Simulation summary

| Compound | Space group | Case | experimental value | Theory | Remark | Result |
|---|---|---|---|---|---|---|
| CdI2-type HfS2 | - | - | band gap 2.0 eV (indirect) | DD-RSH-CAM with spin-orbit coupling | - | calculated electronic band gap 2.07 eV |
| ScCuSn | P63mc, No. 186 | - | - | DFT-r2SCAN | - | ρ(300 K) 21.2 μΩ cm |
| Li4SrN2 | I41/amd, No. 141 | temperature: 600, bands: hse06, doping: 20 | - | r²SCAN's bands fitted to HSE06's (with spin-orbit coupling) | - | HSE06+SOC band gap of the bands used (negative for band overlap) 1.83 eV |
| Zr4HCl4 | R3m, No. 160 | - | - | r²SCAN+rVV10 | the magnetic order is undecided | net magnetic moment μ 0.05 μB/atom |